Ir8Li3HgGe4 in I4/mmm was studied in mBEEF, where its computed band gap equals 0.00 eV.

Within r2SCAN+D3(BJ), Ca2ZnO3 in Immm is found to have a computed band gap of 3.54 eV.

Within mBEEF, Pb3Ge5 in R3m is found to have a computed band gap of 0.00 eV.

Sr2Zr3O8 in C2/m (at p = 12 GPa) was studied in r2SCAN, where its computed band gap equals 4.48 eV.

Sn3GeSe4 in R3m (+1% uniaxial strain along [0001]) was studied in LDA (remark: doubtful: the gap is so narrow that the bands may be crossed or inverted), where its computed band gap equals 0.11 eV.

HfZrCo4 in F-43m was studied in PBEsol+DMFT, where its computed band gap equals 0.00 eV.

Within HSE06, CaOsFeP2 in I-4m2 is found to have a computed band gap of 0.00 eV.

Within HSE06, Cu3Bi in Pmmn is found to have a computed band gap of 0.00 eV.

Within SCAN+rVV10, MgCdS2 in P3m1 is found to have a computed band gap of 2.44 eV.

Nb2NiAs in P21/m was studied in LDA, where its computed band gap equals 0.00 eV.

Within HSE06, zinc gallium sulfide (ZnGa2S4) in Fd-3m is found to have a computed band gap of 2.34 eV.

PtSSe in P3m1 (at p = 1.5 GPa) was studied in rev-vdW-DF2, where its computed band gap equals 0.00 eV.